PBEsol run on ZnV2O4 (I41/amd), Mn substituting for V, 1 in 8 finished: DOS within ~0.4 eV of EF = 0.594 states/eV per atom, spin polarization P close to the Fermi level = 5.25 %, net spin magnetic moment per cell = 2.446 μ_B, largest atomic spin magnetic moment = 3.468 μ_B